Simulation summary

Formula & Space group & System & Theory & Remark & Result \\
\hline
monoclinic ordered Hf₀.₅Zr₀.₅O₂ & Pc & Cu incorporated on the Hf sublattice (CuHf), total magnetization (μB): 2 for q = -1, 1 for q = -2 & DD-r²SCAN & the host also self-traps holes; such barriers missed their lab check, and real ones can be far lower & height of the crossing point above the initial-state minimum in the configuration coordinate diagram, hole capture at q = -2 0.23 eV; hole capture barrier from Marcus theory (initial charge state -2) 0.16 eV \\
alpha-Al₂O₃ & R3̄c & Fe incorporated on the Al sublattice (FeAl), charge 0, spin 5/2, about C3 symmetry, nucleus: Al with 6 O at 1.85 to 1.97 Å, 2.82 Å from the atom with the most spin, mean of 3 alike & HSE06 & the isotropic part lacks core polarization & principal ²⁷Al hyperfine coupling of smallest magnitude -0.27 MHz; ²⁷Al principal hyperfine constant A_ii (middle in magnitude) -0.37 MHz; principal ²⁷Al hyperfine coupling of largest magnitude 2.22 MHz \\
hydroxylated (1̄11) face of monoclinic-phase HfO₂ with singly coordinated OH at 2.3 nm⁻² and bridging OH at 2.3 nm⁻² & - & band of the O-H stretch of OH bonded to two Hf (one mode per cell) at the reacting site after the step O-H* + SiMe3(NMe2) → O-SiMe3* + HNMe2, 1.3 nm² supercell & rev-vdW-DF2 & the product may have lower forms & avg. bond length (stretching bonds) 0.976 Å \\
ruthenium at the [11̄0] tilt Σ11 (113) symmetric coincidence-site-lattice grain boundary in FCC Rh & - & most energetically favourable site, 1 impurity atom per 0.84 nm² & r²SCAN & - & shortest Ru-Rh distance from the solute 2.62 Å; net atomic charge of the Ru solute (Bader) 0.24 e; atomic volume of the Ru solute (Voronoi) 13.5 Å³ \\
bare Mo(110) surface & - & MoOCl4 adsorbed on a full inhibitor layer of acetic acid (bound by AcOH → C2H3O* + O* + ½ H2; 3.9 per nm²), less one molecule per cell,, 1.54 nm² surface unit cell & optB88-vdW//r²SCAN+rVV10 & not checked against measurements & energy change on adsorption of the intact molecule (negative if bound) -3.20 eV \\
rhombohedral ZnInGaO₄ & R3m & Be incorporated on the In sublattice (BeIn), 1×10²⁰ cm⁻³ of off-center beryllium in the -1 charge state, ordered host model, no scattering by free electrons or holes & PBEsol (partly with r²SCAN force constants) + T-matrix and Boltzmann transport & the same calculation in r2SCAN missed its lab check on dopants that give free carriers; the defect's scattering is probably a little low; the real, disordered material conducts heat much less well & mean phonon-defect scattering rate at 0.5 THz (force-constant perturbation only) 0.024 ns⁻¹; mean phonon-defect scattering rate at 1 THz (force-constant perturbation only) 0.39 ns⁻¹; mean phonon-defect scattering rate at 1.5 THz (force-constant perturbation only) 2.2 ns⁻¹; mean phonon-defect scattering rate at 2 THz (force-constant perturbation only) 27 ns⁻¹; mean phonon-defect scattering rate at 3 THz (force-constant perturbation only) 71 ns⁻¹; mean phonon-defect scattering rate at 4 THz (force-constant perturbation only) 77 ns⁻¹ \\
initially bare Si(100), with buckled dimers (p(2×2)), after adsorbing 13.5 Br per nm² & - & 1.18 nm² cell & r²SCAN+rVV10 & a rebuilt layer, which a real surface needn't reach; from a provisional projection & mean ICOHP of the intact Si–Si back bonds before modification, for surface Si bonded to 1 Br of the added atoms -5.46 eV; mean ICOHP per intact Si–Si back bond in the modified surface, surface Si carrying 1 added Br -5.46 eV \\
amorphous SiO2 with 4.1 OH per nm² & - & reaction [C2H3O2]* + HfCp2Cl2 → Cl* + [C2H3O2]Hf(C5H5)2Cl (HfCp2Cl2 = dichlorobis(cyclopentadienyl)hafnium) at a full inhibitor layer of acetic acid (bound by AcOH + OH* → C2H3O2* + H2O; 3.4 per nm²), 1.45 nm² cell, gas at 10 Pa & transition-state theory on rev-vdW-DF2//r²SCAN+rVV10 & not checked against measurements; a spectator ligand has slipped on or left its metal; from a constrained structure, not a true saddle; one patch of a glass that a learned potential made; the slab has a lower form; with estimated vibrations & common logarithm of the net per-site reaction rate in s⁻¹ at 150 °C, competition from other reactions ignored -20.4; common logarithm of the net per-site reaction rate in s⁻¹ at 250 °C, competition from other reactions ignored -17.1; common logarithm of the net per-site reaction rate in s⁻¹ at 350 °C, competition from other reactions ignored -14.8 \\
amorphous form of Ga₂O₃ & - & O atom (bonded to 3 Ga; 2.63 Å from the defect) at an O vacancy holding one H (charge -1; as H on metal; the missing O was bonded to 3 Ga; nearest metals Ga at 1.7 Å, Ga at 1.9 Å, Ga at 2.2 Å, Ga at 2.7 Å and Ga at 3.2 Å) & r²SCAN & such values missed their lab check; a learned potential made the glass; metals trap two of the electrons, and in HSE06 such forms are almost never as stable as charge +1 & oxygen-17 quadrupolar coupling C_Q 6.73 MHz; quadrupolar asymmetry 0.43 \\
gas-phase reaction BCl2(dmae) → BCl2 + dmae & - & dmae: 2-dimethylaminoethoxo & r²SCAN-D4//PBE0-D3(BJ) & not checked against measurements & ΔH_diss(298 K) of the bond 557.0 kJ/mol \\
Sr₃Ti₂O₇:Hf (Ruddlesden-Popper structure, 1 Hf in place of Ti per 2 f.u.) & - & fully relaxed, space group C2 & r²SCAN+rVV10 & not checked against measurements & fractional contribution of oxygen to the valence band edge 0.98; normalised weight w_Ti at the conduction band edge 0.95 \\
cubic Ru & Fm3̄m & 1/6[112̄](111) slip, ε_∥ = −2% (biaxial, in-plane, tension positive) & LDA on r²SCAN geometries & not checked against measurements & unstable stacking fault energy γ_usf with relaxation only normal to the slip plane 667 mJ/m²; GSFE at full slip (normal relaxation only) -440 mJ/m² \\
Cl substituting for Co at the coincidence interface of B20 CoSi(001) with Ti-terminated TiN(111) & - & one solute atom per 1.15 nm², matched at 6:15 surface cells, rotated by 0°, TiN strained by 1.5% and -2.4% & r²SCAN & not checked against measurements; an idealized interface, with no sites tried inside the TiN; the host has moments that may be an artifact; the interface was relaxed in a higher electronic state; the conductor would break within itself first & energy change on moving a substitutional solute atom from bulk CoSi to the TiN fracture surface -9.50 eV \\
amorphous Si₃N₄ surface with 4.3 NH₂ and 4.3 NH groups per nm² & - & surface N atom (bonded to H and Si, and to Hf of the adsorbate; 0.7 Å below the adsorbate-free surface's top heavy atom) beside reacted HfI4 (split into HfI3 (on N) and I (on Si)), at a coverage of 0.86/nm² & r²SCAN+rVV10 & one small patch, and a learned potential made the glass; the surface is metastable, as it has a lower form; other products may be lower & N–H bond length 1.02 Å; N–Si bond length 1.71 Å; N(surface)-Hf(adsorbate) bond distance 2.06 Å \\
second transition state in the aqueous cleavage of the Si-O bond of SiF3-OB(OH)2 (a cluster model of borosilicate glass) by F⁻ & - & 3 further explicit waters, etchant at 1 mol/L, associative path; at this point: Si-O forms & ωB97M-V/SMD//B3LYP-D4 & - & Wiberg bond order between the central Si and the leaving O 0.63; intrinsic atomic orbital partial charge on the central silicon atom 2.04 e; charge of the departing O atom in the intrinsic atomic orbital basis -0.88 e; WBI of the forming Si–O bond 0.06 \\
interstitial F in a stack of orthorhombic Hf0.5Zr0.5O2 between TiN(111) electrodes & - & d = 1.1 Å from the electrode's outermost plane, interface 1, 6.3×10¹³ cm^-2 & HSE06 & one site in one model; run without spin & electron transfer to the electrode from the defect (QTAIM/Bader), number of electrons -0.41; Bader charge of the F atom -0.85 e \\